## ScGaN<sub>2</sub> in I4<sub>1</sub>/amd
PBE results
remark: doubtful: it includes the strain energy of another functional's geometry
energy relative to the R-3m phase: 20.21 meV/atom

## Pb2SSe in P4/mmm
SevenNet-l3i5 (machine-learned potential) results
energy relative to the R-3m phase: 6.58 meV/atom

## TiS in Fm-3m
PW91 results
remark: doubtful: it includes the strain energy of another functional's geometry
energy relative to the R-3m phase: 135.2 meV/atom

## cesium oxide in Pnnm
r²SCAN+rVV10 results
remark: doubtful: it includes the strain energy of another functional's geometry
energy relative to the R-3m phase: 53.97 meV/atom